Q: What does r²SCAN+rVV10 give for Nb (111) (Im-3m) grown on MnTe (0001) (P6_3/mmc)?
A: The minimum distance across the interface d_min is 2.75 angstrom and the dipole potential step across the interface is -1.49 eV.

Q: What does r²SCAN+rVV10 give for LaAlO3 (110) (Pm-3m) grown on SiO2 (110) (I-42d)?
A: The minimum distance across the interface d_min is 1.63 angstrom.

Q: What does r²SCAN+rVV10 give for NbSe3 (001) (P2_1/m) grown on AlGa3N4 (010) (Cm) [wurtzite (11-20)]?
A: The minimum distance across the interface d_min is 2.06 angstrom and the dipole potential step across the interface is -0.15 eV.

Task: estimate the r²SCAN+rVV10 result for HfSi2 (001) (Cmcm) grown on La2O3 (01-11) (P-3m1).
Answer: minimum distance across the interface d_min 1.80 angstrom and dipole potential step across the interface 2.29 eV